DFT results

r²SCAN run on germanium (#227), Ni interstitial at the 90° Shockley partial dislocation, Burgers vector 1/6⟨112⟩, line along ⟨110⟩, glide plane (111), core structure: glide set, with the double-period reconstruction, one defect per 16.1 Å of line finished: shortest bond length of Ni at the dislocation core in the 0 charge state = 2.26 Å, net atomic charge of Ni at the dislocation core from Löwdin population analysis, charge state 0 = 0.52 e, distance from the dislocation core center to the most stable site, q = 0 = 1.7 Å, excess Voronoi cell volume in the defect-free core at its preferred segregation site (charge state 0) = 4.2 %
r²SCAN run on interstitially incorporated Ni in amorphous MgSiO3, defect charge +3, energetically preferred site of each cell, arithmetic mean over cells (remark: this method missed its lab check; a learned potential made the glass; charge or spin leaves the guest in some cells) finished: separation of the nickel atom from its closest neighbor = 1.88 Å